Calculated properties

zinc-blende Si$_{0.5}$Ge$_{0.5}$, Hg$_{\mathrm{Si}}$ defect, an ordered alloy, charge -1, spin 1/2, about Cs symmetry, nucleus: Hg with 4 Ge at 2.50 to 2.63 Å, part of the defect, 2.63 Å from the atom with the most spin
functional: DFT-HSE06
remark: sensitive to the k-mesh; the isotropic part lacks core polarization
principal ¹⁹⁹Hg hyperfine coupling smallest in magnitude: -98.6 MHz
middle principal ¹⁹⁹Hg hyperfine interaction constant by absolute value: -514 MHz
largest principal ¹⁹⁹Hg hyperfine interaction constant by absolute value: -521 MHz